## gas-phase reaction SnCl3(OAc) → SnCl3 + OAc
CCSD(T)//PBE0-D3(BJ) results
remark: not checked against measurements; the program warned about an electronic state
bond dissociation enthalpy at 298 K: 362.5 kJ/mol